Crystal; System; Functional; Remark; Result
polar o-HfO₂ with 6.25% of the cations replaced by Te; stress-free, one quasi-random Hf30Te2O64 cell, single domain, axis 1 the long one and 3 along the polarization as counted from fluorite; HSE; not checked against measurements; "piezoelectric tensor component e33 -0.95 C m⁻²; piezoelectric tensor component e31 -1.84 C m⁻²; piezoelectric tensor component e32 -1.20 C m⁻²; piezoelectric tensor component e15 -0.32 C m⁻²; piezoelectric tensor component e24 0.53 C m⁻²"
ZrO₂:Al (Pca2₁, 6.25% cation-site substitution, 1.56% of O sites vacant for charge balance); (111) film at -1% biaxial strain, one quasi-random Zr30Al2O63 cell, single domain, axis 1 the long one and 3 along the polarization as counted from fluorite; LDA; "not checked against measurements; functionals disagree widely"; piezoelectric tensor component e33 -4.06 C m⁻²
wurtzite GaN with 16.7% Sc on the cation sublattice; (0001) film at +3% biaxial strain, one quasi-random Ga40Sc8N48 cell, single domain; r2SCAN+rVV10; not checked against measurements; "piezoelectric tensor component e33 1.91 C m⁻²; piezoelectric tensor component e31 -0.27 C m⁻²; piezoelectric tensor component e15 -0.12 C m⁻²; e31,f piezoelectric coefficient of a substrate-clamped film -1.06 C m⁻²"
ZrO₂:La (Pca2₁, 12.5% cation-site substitution, 3.12% of O sites vacant for charge balance); (001) film at 0% biaxial strain, one quasi-random Zr28La4O62 cell, single domain, axis 1 the long one and 3 along the polarization as counted from fluorite; r2SCAN+rVV10; "not checked against measurements; the polar phase is strongly distorted"; "piezoelectric tensor component e33 -0.36 C m⁻²; piezoelectric tensor component e31 -0.15 C m⁻²; piezoelectric tensor component e32 -0.70 C m⁻²; piezoelectric tensor component e15 0.17 C m⁻²; piezoelectric tensor component e24 0.76 C m⁻²"
Hf₀.₅Zr₀.₅O₂:Y (Pca2₁, 12.5% cation-site substitution, 3.12% of O sites vacant for charge balance); (111) film at -2% biaxial strain, one quasi-random Hf14Zr14Y4O62 cell, single domain, axis 1 the long one and 3 along the polarization as counted from fluorite; r2SCAN+rVV10; not checked against measurements; "piezoelectric tensor component e33 -1.08 C m⁻²; piezoelectric tensor component e31 -0.18 C m⁻²; piezoelectric tensor component e32 -1.14 C m⁻²; piezoelectric tensor component e15 0.17 C m⁻²; piezoelectric tensor component e24 0.72 C m⁻²"
AlN (wurtzite), Mg content 25% and W content 8.33% of cation sites; stress-free, one quasi-random Al32Mg12W4N48 cell, single domain; HSE; not checked against measurements; "piezoelectric tensor component e33 1.75 C m⁻²; piezoelectric tensor component e31 -0.51 C m⁻²; piezoelectric tensor component e15 -0.26 C m⁻²; e31,f piezoelectric coefficient of a substrate-clamped film -1.24 C m⁻²"
wurtzite Ga0.75Sc0.25N with Al on 8.33% of the cation sites; stress-free, one quasi-random Ga32Sc12Al4N48 cell, single domain; LDA; not checked against measurements; "piezoelectric tensor component e33 1.68 C m⁻²; piezoelectric tensor component e31 -0.58 C m⁻²; piezoelectric tensor component e15 -0.29 C m⁻²; e31,f piezoelectric coefficient of a substrate-clamped film -1.38 C m⁻²"
wurtzite AlN with Mg on 4.17% of the cation sites and Hf on 4.17% of the cation sites; stress-free, one quasi-random Al44Mg2Hf2N48 cell, single domain; r²SCAN; not checked against measurements; "piezoelectric tensor component e33 1.65 C m⁻²; piezoelectric tensor component e31 -0.61 C m⁻²; piezoelectric tensor component e15 -0.30 C m⁻²; e31,f piezoelectric coefficient of a substrate-clamped film -1.14 C m⁻²"
wurtzite AlN with Y on 16.7% of the cation sites; (0001) film at +1% biaxial strain, one quasi-random Al40Y8N48 cell, single domain; GGA-PBEsol; not checked against measurements; "piezoelectric tensor component e33 2.12 C m⁻²; piezoelectric tensor component e31 -0.72 C m⁻²; piezoelectric tensor component e15 -0.33 C m⁻²; e31,f piezoelectric coefficient of a substrate-clamped film -1.69 C m⁻²"
wurtzite Al₀.₇₅Sc₀.₂₅N with 8.33% B on the cation sublattice; (0001) film at +3% biaxial strain, one quasi-random Al32Sc12B4N48 cell, single domain; r²SCAN; not checked against measurements; "piezoelectric tensor component e33 3.06 C m⁻²; piezoelectric tensor component e31 -0.45 C m⁻²; piezoelectric tensor component e15 -0.04 C m⁻²; e31,f piezoelectric coefficient of a substrate-clamped film -2.37 C m⁻²"
wurtzite GaN with 8.33% Sb on the cation sublattice; stress-free, one quasi-random Ga44Sb4N48 cell, single domain; r²SCAN; not checked against measurements; "piezoelectric tensor component e33 0.10 C m⁻²; piezoelectric tensor component e31 0.02 C m⁻²; piezoelectric tensor component e15 -0.24 C m⁻²; e31,f piezoelectric coefficient of a substrate-clamped film -0.01 C m⁻²"
GaN (wurtzite), Zn content 16.7% and Hf content 16.7% of cation sites; (0001) film at 0% biaxial strain, one quasi-random Ga32Zn8Hf8N48 cell, single domain; GGA-PBEsol; not checked against measurements; "piezoelectric tensor component e33 1.57 C m⁻²; piezoelectric tensor component e31 -0.50 C m⁻²; piezoelectric tensor component e15 -0.26 C m⁻²; e31,f piezoelectric coefficient of a substrate-clamped film -1.18 C m⁻²"